| Crystal | Case | Method | Remark | Result |
|---|---|---|---|---|
| amorphous oxide of Ga and Zn in the atomic ratio 5:1 | Ga atom (bonded to 4 O; to 5 O without the defect; 2.13 Å from the defect) at an O vacancy with one H 2.4 Å away (charge -1; as H on metal; the missing O was bonded to 2 Ga and 1 Zn; the metals nearest to the vacant site are Ga at 1.5 Å, Zn at 1.7 Å, Ga at 2.1 Å, Ga at 2.6 Å and Ga at 2.9 Å) | HSE06 on r²SCAN geometries | such values missed their lab check; a learned potential made the glass; metals trap two of the electrons | ⁷¹Ga quadrupolar coupling constant C_Q -25.7 MHz |
| amorphous In-Ga-Zn oxide (In:Ga:Zn = 1:4:1) | Ga atom (bonded to 5 O; 3.70 Å from the defect) at an O vacancy holding one H (charge -1; as H on metal; the missing O was bonded to 3 Ga; nearest metals Ga at 1.7 Å, Ga at 1.7 Å, Ga at 1.7 Å, Ga at 3.5 Å and Ga at 3.7 Å) | LAK on r²SCAN geometries | such values missed their lab check; a learned potential made the glass; metals trap two of the electrons, and in HSE06 such forms are almost never as stable as charge +1 | ⁷¹Ga quadrupolar coupling constant C_Q -16.5 MHz |
| amorphous In-Ga oxide (In:Ga = 1:5) | Ga atom (bonded to 4 O; 3.74 Å from the defect) at an O vacancy holding two H (charge +2; as one H on metal and a hydroxyl; the missing O was bonded to 3 Ga; nearest metals Ga at 1.9 Å, Ga at 1.9 Å, Ga at 3.1 Å, Ga at 3.8 Å and Ga at 3.9 Å) | r2SCAN | such values missed their lab check; a learned potential made the glass | ⁷¹Ga quadrupolar coupling constant C_Q 32.0 MHz; EFG asymmetry parameter η 0.55 |
| Ga2O3 in the amorphous phase | Ga atom (bonded to 4 O and 1 H; to 4 O without the defect; 1.85 Å from the defect) at interstitial H (charge -1; as H on metal; nearest metals Ga at 1.6 Å, Ga at 1.8 Å, Ga at 2.8 Å, Ga at 2.8 Å and Ga at 3.0 Å) | r2SCAN | such values missed their lab check; a learned potential made the glass; usually not the lowest form at this charge; includes a lasting rearrangement of the glass | ⁷¹Ga quadrupolar coupling constant C_Q 14.6 MHz; EFG asymmetry parameter η 0.75 |
| amorphous indium gallium zinc oxide with an atomic ratio of In:Ga:Zn = 1:2:1 | Ga atom (bonded to 4 O at 1.82 to 1.86 Å), defect-free, quenched sample 8 | r2SCAN | such values missed their lab check; a learned potential made the glass | ⁷¹Ga quadrupolar coupling constant C_Q 9.5 MHz; EFG asymmetry parameter η 0.70 |
| amorphous Ga-Zn oxide (Ga:Zn = 1:1) | Ga atom (with a share of the trapped electrons; neighbours O at 1.87, 1.91 and 1.93 Å; nearest metal Ga at 2.49 Å; 2.54 Å from the defect) at interstitial H (charge -1; as a hydroxyl; nearest metals Ga at 2.5 Å, Zn at 2.6 Å, Zn at 2.8 Å, Zn at 2.8 Å and Ga at 3.1 Å) | HSE06 on r²SCAN geometries | such values missed their lab check; a learned potential made the glass; metals trap two of the electrons; includes a lasting rearrangement of the glass | ⁷¹Ga quadrupolar coupling constant C_Q -20.0 MHz; EFG asymmetry parameter η 0.58 |
| amorphous indium gallium zinc oxide with an atomic ratio of In:Ga:Zn = 3:2:1 | Ga atom (neighbours O at 1.82, 1.93, 2.00 and 2.15 Å; H at 1.62 Å; nearest metal In at 2.92 Å; 1.62 Å from the defect) at an O vacancy holding one H (charge +1; as H on metal; the missing O was bonded to 2 In, 1 Ga and 1 Zn; nearest metals Ga at 1.8 Å, Zn at 2.1 Å, In at 2.2 Å, In at 2.5 Å and In at 3.4 Å) | LAK on r²SCAN geometries | such values missed their lab check; a learned potential made the glass | ⁷¹Ga quadrupolar coupling constant C_Q -29.7 MHz; EFG asymmetry parameter η 0.16 |
| amorphous indium gallium zinc oxide with an atomic ratio of In:Ga:Zn = 2:3:1 | Ga atom (bonded to 5 O at 1.86 to 2.03 Å), defect-free, quenched sample 3 | HSE06 on r²SCAN geometries | such values missed their lab check; a learned potential made the glass | ⁷¹Ga quadrupolar coupling constant C_Q -12.2 MHz |
| amorphous oxide of In and Ga in the atomic ratio 1:2 | Ga atom (bonded to 5 O; 3.73 Å from the defect) at an O vacancy (charge +2; the missing O was bonded to 2 In and 1 Ga; nearest metals In at 1.6 Å, Ga at 2.6 Å, In at 2.6 Å, Ga at 3.1 Å and Ga at 3.6 Å) | r2SCAN | such values missed their lab check; a learned potential made the glass; includes a lasting rearrangement of the glass | ⁷¹Ga quadrupolar coupling constant C_Q -9.5 MHz; EFG asymmetry parameter η 0.64 |